Task: estimate the OFR2 result for Nb substituting for Te in Fr4TeO5 (I4) (1 in 4) (remark: doubtful: the cell's symmetry or starting geometry may have kept it from a lower structure).
Answer: computed largest energy gap near the Fermi level 1.309 eV and computed electronic gap between occupied and empty levels 0.297 eV

Task: estimate the GAM result for carbon replacing germanium in alpha-germanium telluride (1 of 27 replaced).
Answer: computed largest energy gap near the Fermi level 0.438 eV and computed electronic gap between occupied and empty levels 0.438 eV
In experiments on undoped GeTe (R3m), the optical gap is 0.5 eV.